Computed values

At the PBEsol on r2SCAN geometries level, Al in solid solution in nickel monosilicide (NiSi) (space group Pnma) (rich limits set by the pure elements or spontaneous vacancies, ignoring other compounds) (remark: not checked against measurements) shows an activation energy for interstitial diffusion at equilibrium under Ni-rich conditions, referenced to the most stable site of 4.92 eV and an activation energy for interstitial diffusion at equilibrium under Si-rich conditions, referenced to the most stable site of 3.74 eV.